SrO2 in I4/mmm
functional: r²SCAN
cohesive energy: 4.58 eV per atom

Zr₂InC MAX phase
functional: r2SCAN+rVV10
cohesive energy: 6.43 eV per atom